Simulation summary

reaction CoH(tmeda)Cl* → Co(tmeda)Cl* + H* on Co(0001), tmeda: tetramethylethylenediamine
functional: harmonic transition-state theory on optB88-vdW//rev-vdW-DF2
remark: the same calculation in rev-vdW-DF2 missed its lab check on barriers; a pose with a barely broken bond is lower; only an estimate, as no saddle converged
log10 of the backward rate constant in site⁻¹ s⁻¹ at 300 °C and unit coverages: 10.3

rock salt-type GaN:Fe (8.33% of cations), fully relaxed, single Ga44Fe4N48 SQS
functional: r2SCAN+rVV10
remark: not checked against measurements; an electronic state is unsure
a: 4.215 Å

amorphous multicomponent oxide with In, Ga and Zn cations in a mole ratio of 1:4:1, 11 O atoms (those within 4 Å of the defect) at an O vacancy (charge +2; the missing O was bonded to 2 Ga and 1 Zn; nearest metals Ga at 2.2 Å, Zn at 2.5 Å, Ga at 2.9 Å, Ga at 3.0 Å and Ga at 3.2 Å)
functional: r2SCAN
remark: not checked against measurements; a learned potential made the glass; includes a lasting rearrangement of the glass; without the cell's charged background, about 0.2 eV higher per unit of positive charge
average initial-state O 1s core-level binding energy shift relative to the same atoms in the defect-free structure: -0.12 eV

the gas-phase protolysis ZrF4 + (CH3)3CNH2 → Zr((CH3)3CNH)F3 + HF
functional: ωB97M-V//ωB97X-D3(BJ)
remark: this method missed its lab check on transition metals' reaction enthalpies
enthalpy of reaction at 298 K: 97.7 kJ/mol
ΔG of reaction at 100 °C and 1 bar: 104.0 kJ/mol
ΔG of reaction at 200 °C and 1 bar: 106.3 kJ/mol
ΔG of reaction at 300 °C and 1 bar: 108.6 kJ/mol
ΔG of reaction at 400 °C and 1 bar: 110.8 kJ/mol